According to r2SCAN, monoclinic SnGe2O6 [C2, monoclinic] has an avg. distance from O to its 2 NNs of 1.818 Å.
According to PBE, MgCd2ZnS3O [Pm] has an avg. distance from O to its 2 NNs of 2.039 Å and an avg. distance from S to its 2 NNs of 2.399 Å.
At the PBE level, monoclinic GeSiN2O [Cm, monoclinic] shows an avg. distance from O to its 2 NNs of 1.711 Å.